Task: estimate the r²SCAN result for ordered TiSi1.25Ge0.75 (#8) (remark: doubtful: the average over energy may be far from the value at the Fermi level itself, and can even change the other way).
Answer: average DOS within approximately ±0.4 eV of the Fermi level 0.286 states/eV per atom

Q: What does optB88-vdW give for ZrAuZn2 (Fm-3m)?
A: The average DOS within approximately ±0.2 eV of the Fermi level is 0.508 states/eV per atom and the mean magnitude of the group velocity on the Fermi surface is 4.411 10⁵ m/s.

Q: What does LDA give for Ca2SrZn9 (#166)?
A: The calculated energy gap is 0.00 eV.

Q: What does r²SCAN give for the (010) surface of Pd3Au4Cu (C2/m) (4.0 Å film)?
A: The surface energy γ is 1.42 J/m2.

Q: What does GGA-PBEsol give for CoNiSi2 (#26)?
A: The V/N is 11.6 A^3/atom.

Q: What does HSE give for the neutral point defect Mg_{Pt} (next to 4 Mg and 8 Pt) in MgPt3 (#65) (32 atoms/cell)?
A: The average DOS within approximately ±0.4 eV of the Fermi level is 0.455 states/eV per atom.

Q: What does BEEF-vdW give for Al5Co3Ni4Ti2 (#99)?
A: The E_f is -0.56 eV/atom.

Q: What does r²SCAN give for the neutral point defect Ti_{Au} in AuInN2Ti4 (#187) (vs. pure elements, 32 atoms/cell)?
A: The defect formation enthalpy ΔH_f is 0.70 eV.